a single gas-phase pair of neutral P and Re atoms (zero of energy at infinitely separated atoms, lowest electronic state obtained) was studied in scalar-relativistic Hartree-Fock (remark: not checked against measurements; lacks spin-orbit coupling, which matters here), where its two-body interaction energy at 1.5 Å separation equals 13.77 eV, its two-body interaction energy at 1.6 Å separation equals 8.329 eV, its two-body interaction energy at 1.8 Å separation equals 2.795 eV and its two-body interaction energy at 2 Å separation equals 0.537 eV. an isolated pair of neutral Cl and Rh atoms (lowest electronic state found, relative to the separate atoms) was studied in scalar-relativistic CCSD(T) (remark: not checked against measurements), where its two-body interaction energy at 0.7 Å separation equals 481.9 eV, its two-body interaction energy at 0.8 Å separation equals 290.9 eV, its two-body interaction energy at 0.9 Å separation equals 173.0 eV, its two-body interaction energy at 1 Å separation equals 104.6 eV, its two-body interaction energy at 1.1 Å separation equals 64.10 eV and its two-body interaction energy at 1.2 Å separation equals 39.25 eV. Within scalar-relativistic LDA, a single gas-phase pair of neutral Mn and Mo atoms (zero of energy at infinitely separated atoms, lowest electronic state obtained) (remark: not checked against measurements) is found to have a two-body interaction energy at 0.25 Å separation of 10669.6 eV, a two-body interaction energy at 0.3 Å separation of 6987.5 eV, a two-body interaction energy at 0.35 Å separation of 4655.7 eV, a two-body interaction energy at 0.4 Å separation of 3240.5 eV, a two-body interaction energy at 0.45 Å separation of 2320.9 eV and a two-body interaction energy at 0.5 Å separation of 1695.2 eV. an isolated pair of neutral Ni and Os atoms (lowest electronic state found, relative to the separate atoms) was studied in scalar-relativistic ωB97M-V (remark: not checked against measurements), where its two-body interaction energy at 0.35 Å separation equals 7547.2 eV, its two-body interaction energy at 0.4 Å separation equals 5090.5 eV, its two-body interaction energy at 0.45 Å separation equals 3557.5 eV, its two-body interaction energy at 0.5 Å separation equals 2553.5 eV, its two-body interaction energy at 0.6 Å separation equals 1361.2 eV and its two-body interaction energy at 0.7 Å separation equals 734.1 eV. a single gas-phase pair of neutral C and I atoms (zero of energy at infinitely separated atoms, lowest electronic state obtained) was studied in scalar-relativistic CCSD(T) (remark: not checked against measurements), where its two-body interaction energy at 1.1 Å separation equals 41.64 eV, its two-body interaction energy at 1.2 Å separation equals 25.19 eV, its two-body interaction energy at 1.3 Å separation equals 14.36 eV, its two-body interaction energy at 1.4 Å separation equals 7.382 eV, its two-body interaction energy at 1.5 Å separation equals 2.976 eV and its two-body interaction energy at 1.6 Å separation equals 0.264 eV. a single gas-phase pair of neutral F and Br atoms (zero of energy at infinitely separated atoms, lowest electronic state obtained) was studied in scalar-relativistic Hartree-Fock (remark: not checked against measurements), where its two-body interaction energy at 1 Å separation equals 42.36 eV, its two-body interaction energy at 1.1 Å separation equals 23.39 eV, its two-body interaction energy at 1.2 Å separation equals 12.42 eV, its two-body interaction energy at 1.3 Å separation equals 6.113 eV, its two-body interaction energy at 1.4 Å separation equals 2.568 eV and its two-body interaction energy at 1.5 Å separation equals 0.681 eV. Within scalar-relativistic PBE0, a single gas-phase pair of neutral He and Rb atoms (zero of energy at infinitely separated atoms, lowest electronic state obtained) (remark: not checked against measurements) is found to have a two-body interaction energy at 0.07 Å separation of 8898.4 eV, a two-body interaction energy at 0.1 Å separation of 5216.1 eV, a two-body interaction energy at 0.125 Å separation of 3629.3 eV, a two-body interaction energy at 0.15 Å separation of 2635.3 eV, a two-body interaction energy at 0.2 Å separation of 1517.1 eV and a two-body interaction energy at 0.25 Å separation of 960.8 eV. a single gas-phase pair of neutral Ne and Sr atoms (zero of energy at infinitely separated atoms, lowest electronic state obtained) was studied in scalar-relativistic MP2 (remark: not checked against measurements), where its two-body interaction energy at 1.1 Å separation equals 47.39 eV, its two-body interaction energy at 1.2 Å separation equals 32.87 eV, its two-body interaction energy at 1.3 Å separation equals 22.74 eV, its two-body interaction energy at 1.4 Å separation equals 15.60 eV, its two-body interaction energy at 1.5 Å separation equals 10.62 eV and its two-body interaction energy at 1.6 Å separation equals 7.184 eV. Within scalar-relativistic MP2, a single gas-phase pair of neutral Be and Br atoms (zero of energy at infinitely separated atoms, lowest electronic state obtained) (remark: not checked against measurements) is found to have a two-body interaction energy at 1.4 Å separation of 1.933 eV, a two-body interaction energy at 1.5 Å separation of -0.560 eV and a two-body interaction energy at 1.6 Å separation of -2.110 eV. a single gas-phase pair of neutral Na and V atoms (zero of energy at infinitely separated atoms, lowest electronic state obtained) was studied in scalar-relativistic MP2 (remark: not checked against measurements), where its two-body interaction energy at 0.45 Å separation equals 763.8 eV, its two-body interaction energy at 0.5 Å separation equals 551.9 eV, its two-body interaction energy at 0.6 Å separation equals 309.2 eV, its two-body interaction energy at 0.7 Å separation equals 189.9 eV, its two-body interaction energy at 0.8 Å separation equals 125.7 eV and its two-body interaction energy at 0.9 Å separation equals 85.97 eV. a single gas-phase pair of neutral Ag and W atoms (zero of energy at infinitely separated atoms, lowest electronic state obtained) was studied in scalar-relativistic LDA (remark: not checked against measurements), where its two-body interaction energy at 0.4 Å separation equals 7781.0 eV, its two-body interaction energy at 0.45 Å separation equals 5371.1 eV, its two-body interaction energy at 0.5 Å separation equals 3795.3 eV, its two-body interaction energy at 0.6 Å separation equals 2046.1 eV, its two-body interaction energy at 0.7 Å separation equals 1168.1 eV and its two-body interaction energy at 0.8 Å separation equals 679.6 eV. an isolated pair of neutral Sc and Sb atoms (lowest electronic state found, relative to the separate atoms) was studied in scalar-relativistic r2SCAN (remark: not checked against measurements), where its two-body interaction energy at 0.25 Å separation equals 10957.0 eV, its two-body interaction energy at 0.3 Å separation equals 7128.3 eV, its two-body interaction energy at 0.35 Å separation equals 4805.8 eV, its two-body interaction energy at 0.4 Å separation equals 3372.8 eV, its two-body interaction energy at 0.45 Å separation equals 2448.8 eV and its two-body interaction energy at 0.5 Å separation equals 1830.4 eV.